Computed values

1. amorphous form of HfF4, reaction Hf* + F* + Zn(C2H5)2(g) → Hf(C2H5)* + ZnF(C2H5)(g) at a top Hf atom (originally bonded to 6 F), 1.39 nm² cell: HSE06-D3(BJ)//r²SCAN+rVV10 (remark: not checked against measurements; one site of one small amorphous model) energy change on ligand uptake 0.96 eV
2. NiCl2(10-14) surface, reaction Ni* + SMe2(g) → Ni(SMe2)* at a top Ni atom (originally bonded to 5 Cl), 1.44 nm² cell: HSE06-D3(BJ)//r²SCAN+rVV10 (remark: not checked against measurements) energy change on ligand uptake -1.12 eV
3. β-ZrF4(100) + 1 ZrF4 unit, reaction Zr(CH3)2* + F* + Al(CH3)3(g) → Zr(CH3)3* + AlF(CH3)2(g) at the added Zr atom (originally bonded to 6 F), 1.54 nm² cell: HSE06-D3(BJ)//r²SCAN+rVV10 (remark: not checked against measurements) energy change on ligand uptake 0.34 eV
4. fluorinated (-111) facet of m-ZrO2 carrying 18.0 F per square nanometre, reaction Zr(C2H5)3* + F* + Zn(C2H5)2(g) → Zr(C2H5)4* + ZnF(C2H5)(g) at a top Zr atom (originally bonded to already come out onto the surface, 6.4 Å from its site, and has 6 F), in a rebuilt form of the surface, 1.33 nm² cell: HSE06-D3(BJ)//r²SCAN+rVV10 (remark: not checked against measurements; includes a rearrangement of the surface; the surface has many rebuilt forms, and lower ones may exist; the surface is metastable, as it has a lower form) energy change on ligand uptake 1.40 eV
5. (100) surface of β-ZrF4, reaction Zr* + F* + Hdmae(g) → Zr(dmae)* + HF(g) (dmae = 2-dimethylaminoethoxide) at a top Zr atom (originally bonded to 6 F), 1.54 nm² cell: HSE06-D3(BJ)//r²SCAN+rVV10 (remark: not checked against measurements) energy change on ligand uptake -1.07 eV
6. In2O3 (bixbyite), (111) surface, no adsorbates, reaction InCl3(N2H4)* + N2H4(g) → InCl3(N2H4)2* at a top In atom (originally bonded to 5 O), 1.78 nm² cell: HSE06-D3(BJ)//r²SCAN+rVV10 (remark: not checked against measurements; a state may be metastable) energy change on ligand uptake -1.32 eV
7. TiO2 (rutile, P4₂/mnm, clean (110) surface), reaction Ti* + CF3COOH(g) → Ti(CF3COO)* + H* (on O) at a top Ti atom (originally bonded to 5 O), 1.15 nm² cell: RPBE//r²SCAN+rVV10 (remark: not checked against measurements; sensitive to the slab's thickness) energy change on ligand uptake -0.80 eV
8. MgCl2(10-14) surface, reaction Mg(N2H4)* + N2H4(g) → Mg(N2H4)2* at a top Mg atom (originally bonded to 5 Cl), 1.56 nm² cell: ωB97M-V//r²SCAN+rVV10 (remark: not checked against measurements) energy change on ligand uptake -1.57 eV